Calculated properties

We ran HSE06 hybrid DFT on an oxygen substitutional on tellurium (O(Te)) in BiSbTe3 (space group No. 10) (ordered alloy, 2n site with mixed 1 Sb / 2 Bi coordination, mean neighbour distance 3.04 Å) and found that its distance from the O atom to its nearest neighbour, Sb (charge 0) is 2.01 Å and its displacement of the O atom from the lattice site (charge 0) is 1.18 Å.